Simulation summary

crystal & symmetry & case & functional & remark & binding energy of the complex (positive if association is favoured) [eV] \\
\hline
cubic molybdenum & Im-3m & interstitial nitrogen atom paired with a substitutional phosphorus atom on the molybdenum site, 108-site supercell, pair distance 1.73 Å, no shared host neighbors, N coordinated to 5 Mo & RPBE on rescaled r²SCAN geometries & not checked against measurements; the interaction reaches far, so further shells and periodic images may matter & 0.609 \\